Simulation summary

crystal & symmetry & system & method & remark & result \\
\hline
gas-phase reaction HfCl4 + SiH(NH2)3 → HfHCl3 + SiCl(NH2)3 & - & second reactant: a molecular model of a hydride on nitride; surface modeled: silicon nitride & ωB97X-D3(BJ) & another of the model's groups binds in the highest saddle, which may lie too low & activation entropy at 298 K and 1 bar relative to the separated reactants on the singlet surface -188.0 J/(mol K); ZPE correction to the singlet barrier height measured from the isolated reactants 6.9 kJ/mol \\
CCHCHCCHCO on the (111) surface of iridium & - & - & rev-vdW-DF2 & - & d$_{min}$(C–Ir), adsorbate C to surface Ir 1.99 Å; longest C-C bond length in the adsorbate 1.50 Å; d(C–O) in the adsorbate 1.21 Å \\
non-polar orthorhombic (Pbcn) HfO2 with Nb on 12.5% of the cation sites and N on 6.25% of the anion sites & - & stress-free, one quasi-random Hf28Nb4O60N4 cell & r2SCAN+rVV10 & - & crystal volume per cation-sublattice site 36.20 Å³ \\
wurtzite GaN & - & point defect W$_\text{i}$, M$_{tot}$ = 1 μ_B at q = +5, M$_{tot}$ = 0 μ_B at q = +4 & HISS & an unsure charge correction; such values missed their lab check & lattice relaxation energy in charge state +5, starting from the relaxed structure of charge state +4 0.73 eV; S (q = +5, from the q = +4 geometry) 17; effective phonon energy at charge +5, +5/+4 configuration coordinate 39 meV; lattice relaxation energy in charge state +4, starting from the relaxed structure of charge state +5 0.73 eV; S (q = +4, from the q = +5 geometry) 16; effective phonon energy at charge +4, +5/+4 configuration coordinate 40 meV \\
gas-phase dissociative electron attachment e⁻ + AsMe2 → AsMe + CH3⁻ & - & - & B2GP-PLYP-D3(BJ)//ωB97X-D3(BJ) & not checked against measurements & reaction threshold energy from thermochemistry at 0 K 2.52 eV \\
(2×1)-reconstructed Ge(100) surface with each dimer capped by one OH and one H and all OH on the same side of the row & - & band of the O-H stretch of weakly hydrogen-bonded OH bonded to Ge (2 modes per cell) at the reacting site after the step O-H* + SiMe3(NMe2) → O-SiMe3* + HNMe2, cell area 1.3 nm² & r2SCAN+rVV10 & the product may have lower forms & harmonic wave number of the lowest-energy mode in the band 3658 cm-1; upper end of the band's harmonic frequency range 3683 cm-1 \\
electron-impact fragmentation of In(SH)$_2$ gas into the positive ion In(SH)⁺ and the negative ion SH⁻ & - & - & CCSD(T)//ωB97X-D3(BJ) & not checked against measurements & reaction threshold energy from thermochemistry at 0 K 7.65 eV \\
gaseous BI⁺ & - & doublet, cation of: boron monoiodide & ωB97X-D3(BJ) & - & B–I interatomic distance 1.954 Å \\
2H-MoS$_2$ & - & point defect As$_\text{i}$ & HSE06 & - & nearest-neighbor As-S distance (charge state +3) 2.45 Å; nearest-neighbor As-S distance (charge state +2) 2.46 Å; nearest-neighbor As-S distance (charge state +1) 2.47 Å; nearest-neighbor As-S distance (charge state -1) 2.04 Å \\
gaseous GeCl4(thf) & - & thf: tetrahydrofuran & PBE0-D3(BJ) & - & electric dipole moment 2.26 D; energy of the highest occupied molecular orbital -7.54 eV; calculated energy difference between the LUMO and the HOMO 5.21 eV; zero-point energy (ZPE) 325.6 kJ/mol; absolute entropy at 298 K (standard state) 509 J/(mol K); harmonic wavenumber of the strongest infrared band 456 cm-1 \\
a single Ir adatom on Cu(110) under 1.5% of biaxial compression & - & - & r2SCAN+rVV10 & the adatom is metastable, as it's lower once it enters or rearranges the surface & exchange-reaction energy with a surface atom -0.595 eV \\
NH$_3$* + F* → NH$_2$* + HF* on Si-terminated NiSi$_2$(111) & - & - & RPBE//rev-vdW-DF2 & not checked against measurements & Δ$_r$E for separately adsorbed species 1.22 eV \\
clean (0001) surface of ruthenium & - & (diisopropylamino)silane adsorbed, 1.01 nm² supercell & RPBE//r2SCAN+rVV10 & not checked against measurements; a lower, reacted state exists & non-dissociative adsorption energy (negative if bound) 0.67 eV \\
amorphous In-Ga-Zn-O (In:Ga:Zn = 1:4:1) & - & O atom (bonded to 1 In and 2 Ga; 3.36 Å from the defect) at an O vacancy (charge 0; the missing O was bonded to 1 In and 2 Ga; nearest metals Ga at 1.6 Å, Ga at 1.7 Å, In at 2.0 Å, Ga at 3.0 Å and Ga at 3.3 Å) & r2SCAN & such values missed their lab check; a learned potential made the glass & ¹⁷O QCC (C_Q) 4.09 MHz; electric-field-gradient (EFG) asymmetry η 0.37 \\
hydroxylated monoclinic HfO$_2$(001) with 7.6 bridging OH/nm² & - & reaction O-H* + Sn(NMe2)4 → O-Sn(NMe2)3* + HNMe2 (first ligand exchange), 1.06 nm² surface cell & r2SCAN+rVV10 & this method missed its lab check on barriers; a barrierless path may exist & overall energy barrier including desorption (largest rise from any state to a later one) 0.66 eV \\
gas-phase dissociative electron attachment e⁻ + GaH2(OEt) → GaH2 + OEt⁻ & - & - & CCSD(T)//ωB97X-D3(BJ) & not checked against measurements & reaction threshold energy from thermochemistry at 0 K 2.48 eV \\
cobalt silicide (CoSi$_2$) & Fm-3m & point defect Rh$_\text{Si}$ & r2SCAN & - & Ω$_{rel}$ (supercell size: 192 sites) 3.7 Å³; separation between the defect atom and its nearest Co neighbour 2.33 Å; Bader charge of the Rh defect atom -0.32 e \\
lutetium platinum phosphide (LuPtP) & P-6m2 & at the r2SCAN equilibrium geometry & r2SCAN & the lattice has imaginary phonons at 295 K in one or more functionals & v$_F$ (Fermi-surface average) 7.18 ×10⁵ m/s \\
AlN(0001), with NH2 on three in four of the top Al atoms and NH3 on the rest, carrying the product of N-H* + RuO4 → N-RuO3(OH)* & - & reaction RuO3(OH)* + H2 → (RuO3(OH)·H2)* (with its H-H bond parted), 1.00 nm² cell & r2SCAN+rVV10 & the polar slab has an unscreened field; the reference surface relaxed to a lower form; the surface rearranged as it relaxed & H-O distance at the transition state (a bond that the reaction forms, shorter of two) 1.54 Å; H-O distance at the transition state (a bond that the reaction forms, longer of two) 1.55 Å; H-H distance at the transition state, for a bond that the reaction breaks 0.85 Å; lower bound on the imaginary frequency along the reaction coordinate at the transition state 865 cm-1; zero-point vibrational energy (ZPVE) correction to the transition-state energy vs separated reactants 0.10 eV \\
η-AuSn$_4$ & Ccce & DFT-r2SCAN optimised structure, c$_0$ < a$_0$ < b$_0$ & HSE06 + Boltzmann transport with a constant mean free path & not checked against measurements & three-axis average of the transverse orbital MR at a field-mean free path product of 100 T nm 5.1 %; three-axis average of the transverse orbital MR at a field-mean free path product of 1000 T nm 91 %; longitudinal orbital magnetoresistance Δρ/ρ at Bℓ = 100 T nm, averaged over three axes 2.3 %; longitudinal orbital magnetoresistance Δρ/ρ at Bℓ = 1000 T nm, averaged over three axes 31 % \\
indium gallium zinc oxide (InGaZnO$_4$) & P2/m & nearest-neighbor W$_\text{In}$–V$_\text{In}$ pair, row-ordered Ga/Zn, charge state 0, at two In sites, one coordinated by 6 O (2.15–2.21 Å), the other by 6 O (2.17–2.23 Å) & r2SCAN & such values missed their lab check & initial-state O 1s core-level binding energy shift relative to the pristine crystal for an atom 3.6 Å from the defect center 0.02 eV; initial-state O 1s core-level binding-energy shift relative to the perfect crystal (single atom 3.8 Å from the defect center, lower value of the 2 inequivalent sites at that distance) -1.27 eV; initial-state O 1s core-level shift (CLS, binding-energy scale) from pristine bulk for one atom in the shell 3.8 Å from the defect center, higher in value of the shell's 2 site classes -1.04 eV \\
two-atom system of uncharged Li and Tc in free space & - & most stable electronic state found, plus sign indicates excess positive charge on the Tc side & scalar-relativistic r2SCAN & - & dipole at 0.1 Å internuclear separation 0.71 D; dipole at 0.125 Å internuclear separation 0.72 D; dipole at 0.15 Å internuclear separation 0.72 D; dipole at 0.2 Å internuclear separation 0.74 D; dipole at 0.25 Å internuclear separation 0.82 D; dipole at 0.3 Å internuclear separation 0.93 D \\
AlAs & F-43m & antiphase boundary on (110), after sliding sideways from the ideal structure, under 3% compressive strain along the plane's normal, counting the work against that constant stress & r2SCAN & not checked against measurements & fault energy per unit area 1021 mJ/m² \\
Pca2₁ HfO$_2$ with 6.25% Mg on cation sites, compensated by vacancies on 3.12% of O sites & - & zero stress, one Hf$_{30}$Mg$_2$O$_{62}$ special quasirandom structure (SQS) & PBEsol & not checked against measurements & mean optical dielectric constant 4.98 \\
gaseous SiH2(NMe3)⁻ & - & doublet, in loosely held pieces, anion of: dihydrido(trimethylamine)silicon & ωB97X-D3(BJ) & the ion is at best metastable & minimum Si-H distance 1.549 Å; Si–N interatomic distance 4.547 Å \\
interstitial-type O defect in an electrode/dielectric/electrode stack of TiN(001) and amorphous Ta$_2$O$_5$ with 5.2 more O per square nanometre & - & within the electrode, d = 2.3 Å from interface 1, 8.6×10¹³ cm^-2 & HSE06 & one site in one model; the defect moves or rebonds away from this site & Bader charge on O -1.45 e \\
tetragonal (P42/nmc) phase of HfO$_2$ doped with Gd on 6.25% of cation sites, with 1.56% of the O sites vacant for charge compensation & - & zero stress, one Hf$_{30}$Gd$_2$O$_{63}$ special quasirandom structure (SQS) & r2SCAN+rVV10 & - & crystal volume per cation-sublattice site 33.21 Å³ \\
KHg2-type SrAl$_2$ & - & after r2SCAN structural relaxation, unit cell with a < c < b & HSE06 + Boltzmann transport with a constant mean free path & not checked against measurements & three-axis average of the transverse orbital MR at a field-mean free path product of 100 T nm 2.3 %; three-axis average of the transverse orbital MR at a field-mean free path product of 1000 T nm 100 %; longitudinal orbital magnetoresistance Δρ/ρ at Bℓ = 100 T nm, averaged over three axes 0.48 %; longitudinal orbital magnetoresistance Δρ/ρ at Bℓ = 1000 T nm, averaged over three axes 9.8 % \\
amorphous In-Ga-Zn oxide (In:Ga:Zn = 1:1:2) & - & O atom (neighbours Ga at 1.87 Å (which has 4 O), Zn at 1.93 Å (4 O), In at 2.06 Å (3 O); 3.46 Å from the defect) at an O vacancy (charge +1; the missing O was bonded to 1 In, 1 Ga and 2 Zn; nearest metals In at 1.8 Å, Zn at 2.4 Å, Zn at 2.4 Å, Ga at 2.7 Å and Zn at 3.4 Å) & HSE06 on r2SCAN geometries & not checked against measurements; a learned potential made the glass; this form is never the stable one in HSE06 & A$_{iso}$(¹⁷O) -34.8 MHz; smallest-magnitude principal value of the ¹⁷O hyperfine tensor -22.2 MHz; oxygen-17 principal hyperfine parameter A of intermediate magnitude -22.5 MHz; ¹⁷O hyperfine principal value (largest in magnitude) -59.6 MHz \\
amorphous In-Zn oxide (In:Zn = 1:1) & - & In atom (bonded to 5 O; 3.91 Å from the defect) at an O vacancy holding two H (charge 0; as two H on metals; the missing O was bonded to 4 In; nearest metals In at 2.1 Å, In at 2.2 Å, In at 2.2 Å, In at 2.3 Å and Zn at 3.5 Å) & r2SCAN & not checked against measurements; a learned potential made the glass; with the core hole its sign may differ & initial-state indium 1s core-electron binding energy minus its mean value in the film without defects 0.07 eV; initial-state contribution to the In 1s binding energy shift, referenced to the same atom with no defect present -0.01 eV \\
amorphous In-Ga-Zn oxide (In:Ga:Zn = 4:1:1) & - & In atom (bonded to 6 O at 2.04 to 2.33 Å), defect-free, quenched sample 2 & r2SCAN & such values missed their lab check, which had only other elements; a learned potential made the glass; the sign means little, as η is near 1 & ¹¹⁵In NMR quadrupolar coupling parameter C_Q -143 MHz; electric-field-gradient (EFG) asymmetry η 0.92 \\
Au-In-Ga compound Au$_2$InGa$_2$ & P6$_3$/mmc & - & r2SCAN + spin-orbit coupling & not checked against measurements & A$_{FS}$ (sum of spin-up and spin-down) 23.8 Å⁻²; v$_F$ (Fermi-surface average) 10.3 ×10⁵ m/s; N(E$_F$) 0.320 states/(eV atom) \\